{"compound": "TaNbRu2Co2Al2", "space_group": "P-4m2", "system": "2 + 2 superlattice", "method": "PBEsol", "formation energy from the elements [eV per atom]": -0.50}
{"compound": "Cu3 Ga2 Hf2 Ni1", "space_group": "#156", "method": "PET-OMat-S (machine-learned potential)", "formation energy from the elements [eV per atom]": -0.37}
{"compound": "WC-type MoN", "space_group": "P-6m2", "method": "r2SCAN", "formation energy from the elements [eV per atom]": -0.41, "lab value": "MoN (phase not stated): formation enthalpy = -70 kJ/mol, or -0.363 eV/atom"}
{"compound": "hexagonal MoP", "method": "HSE06", "remark": "doubtful: it includes the strain energy of another functional's geometry", "formation energy from the elements [eV per atom]": -0.74}
{"compound": "ordered InAl0.5Ga0.5Se3", "space_group": "#160", "system": "(1,1) superlattice", "method": "SevenNet-l3i5+D3(BJ) (machine-learned potential)", "formation energy from the elements [eV per atom]": -0.59}
{"compound": "B1 Mo1 O4", "space_group": "#82", "method": "PBEsol", "formation energy from the elements [eV per atom]": -1.96}
{"compound": "inverse Heusler Fe2CoGe", "method": "PET-OMat-S (machine-learned potential)", "formation energy from the elements [eV per atom]": -0.17}
{"compound": "Al1 Nb1", "space_group": "#123", "method": "BLYP", "formation energy from the elements [eV per atom]": -0.29}